Simulation summary

crystal; symmetry; system; functional; remark; result
UFe2P2; P4/nmm; (001) plane strained biaxially by +1%; MACE-MPA-0 (machine-learned potential); without LO-TO splitting; highest zone-center phonon frequency 361 cm-1
MoMnAs; P-43m; -; r2SCAN; -; density of states within about 0.4 eV of the Fermi level 0.397 states/eV per atom
Y2As; P4/nmm; -; r2SCAN; -; "density of states within about 0.2 eV of the Fermi level 0.669 states/eV per atom; shear modulus (Hill average) 49.77 GPa; Young's modulus (Hill average) 121.6 GPa; elastic constant C11 125.2 GPa; elastic constant C12 44.50 GPa; elastic constant C13 35.54 GPa"
Pd3Au2Al; Cmmm; -; PET-OMat-S (machine-learned potential); without LO-TO splitting; highest zone-center phonon frequency 264 cm-1